DFT results

| Formula | Space group | Case | Theory | Remark | Result | experiment |
|---|---|---|---|---|---|---|
| ScGaAl2N4 | Cm, No. 8 | - | MACE-MPA-0 (machine-learned potential) | - | G_VRH 78.06 GPa; E_VRH 201.8 GPa; Poisson's ratio (Voigt–Reuss–Hill average) 0.293; polycrystalline longitudinal sound velocity 8.225 km/s; S-wave velocity of the polycrystalline material 4.452 km/s; elastic Debye temperature θD 649.0 K | - |
| GeSiAs2Cl2 | C2, No. 5 | biaxial ε∥ = +1.5%, (001) plane | PBE+D3(BJ) | - | mean atomic volume 29.7 Å³ per atom | - |
| WMoNi3Al7 | P312, No. 149 | - | EAM (force field) | doubtful: it relaxed to a cell whose proportions differ from the given one's by over 8% | elastic stiffness coefficient c44 28.29 GPa; Poisson's ratio (Voigt–Reuss–Hill average) 0.327; polycrystalline longitudinal sound velocity 4.704 km/s; S-wave velocity of the polycrystalline material 2.383 km/s; elastic Debye temperature θD 320.9 K | - |
| Fe2AlO4 spinel | Fd-3m, No. 227 | biaxial ε∥ = -1.5%, (111) plane | CHGNet 0.3.0 (machine-learned potential) | doubtful: the cells may differ in a second way, such as a distortion that only some of them made, so their differences needn't come from the stated change | mean atomic volume 10.4 Å³ per atom | - |
| GaSbSe3 | - | free-standing 2D crystal, +1% in-plane biaxial strain | GGA-PBE | - | mean nearest-neighbour distance 2.710 Å; geometric thickness (center to center of the outermost atoms) 8.181 Å; shortest center-to-vertex distance in the Se coordination polyhedron 2.641 Å; distance from selenium to the furthest atom in its first coordination sphere 2.936 Å | - |
| Ba2TiMnO6 | P4/mmm, No. 123 | - | GGA-PBE | not the ground state | net spin moment 0.30 μ_B/atom | - |
| Ti5Nb | Pmmm, No. 47 | biaxial ε∥ = -2.4%, (010) plane | GGA-PBE | - | electronic density of states near the Fermi level (within about 0.2 eV) 1.696 states/eV per atom; mean biaxial stress (tension positive) -0.270 GPa | - |
| CaFeCoSb2 | I-4m2 | - | PET-OMat-S (machine-learned potential) | not the ground state | E_f -0.25 eV/atom | - |
| GeSiCSn | Pmm2 | at 4 GPa | GGA-PBE | - | mean atomic volume 17.7 Å³ per atom | - |
| W3MoS8 | P-6m2, No. 187 | under +1.2% shear between [0001] and [11-20] | GFN1-xTB (tight binding) | doubtful: it relaxed to a cell whose proportions differ from the given one's by over 8% | energy difference ΔE with respect to the unstrained lattice 0.081 meV per atom; τ_shear 0.130 GPa | - |
| CdGeBr6 | - | sheet | WC | - | ionization potential (IP) 6.89 eV | - |
| GeSi4C4Sn | P3m1 | at 4 GPa | rev-vdW-DF2 | - | electronic density of states near the Fermi level (within about 0.2 eV) 0.193 states/eV per atom | - |
| Cu2ScAlO4 | P-3m1 | - | PBE+U | - | mean atomic volume 11.8 Å³ per atom | - |
| FeCrGe | P63/mmc, No. 194 | - | vdW-DF-cx | doubtful: it includes the strain energy of another functional's geometry | E_f 0.13 eV/atom | - |
| TiSnS4 | I-4 | +1.5% uniaxial strain along [001] | LDA | - | unit cell dimension a 5.237 Å; length of lattice vector c 10.34 Å; density ρ 3.453 g/cm³; mean nearest-neighbour distance 2.273 Å; shortest center-to-vertex distance in the S coordination polyhedron 2.247 Å; distance from sulfur to the furthest atom in its first coordination sphere 2.404 Å | - |
| Ga3AlP3As | Cm, No. 8 | uniaxial strain ε = -3% along [010] | GFN1-xTB (tight binding) | - | mean atomic volume 22.1 Å³ per atom | - |
| zinc-blende GaBi | - | - | GGA-PBE | - | electronic density of states near the Fermi level (within about 0.2 eV) 0.121 states/eV per atom | - |
| BeZnSTe | Cm, No. 8 | biaxial ε∥ = +0.8%, (001) plane | r²SCAN | - | distance from sulfur to the furthest atom in its first coordination sphere 2.381 Å; out-of-plane strain ε⊥ for the (001) orientation -0.629 % | - |
| Cs2SiF6 | Fm-3m, No. 225 | - | GGA-PBE | - | softest optical mode frequency at q = 0 (negative if unstable) 58.97 cm-1; direction-averaged optical dielectric constant 1.967; static refractive index n(0) averaged over directions 1.402; linear birefringence (e-ray index minus o-ray index) 0.000 | refractive index = 1.391 (cubic, at 589 nm) |
| 2H-Ag | - | - | GGA-PBE | - | bulk modulus 92 GPa | Ag (fcc, Fm-3m): bulk modulus = 104 GPa (293 K, adiabatic) |
| Eu5Sn2P6 | Pbam, No. 55 | - | PBE+U | - | E_f -0.88 eV/atom | - |
| NiAs-type NbS | P63/mmc | - | GGA-PBE | - | density ρ 6.479 g/cm³; mean nearest-neighbour distance 2.547 Å; unit cell dimension a 3.322 Å; length of lattice vector c 6.703 Å; mean distance d_avg of the 6 nearest atoms from the S site 2.547 Å | a = 3.32, c = 6.46 Å (NiAs type, with excess S, X-ray powder diffraction) |
| W2Mo2S7Se | Cm | +1.2% biaxial strain in the (100) plane | GFN1-xTB (tight binding) | doubtful | hole effective mass (harmonic mean over directions) 1.121 m_0 | - |
| PbCdGeS4 | I-4 | -1.2% biaxial strain in the (001) plane | GGA-PBE | - | energy difference ΔE with respect to the unstrained lattice 0.659 meV per atom; mean biaxial stress (tension positive) -0.291 GPa | - |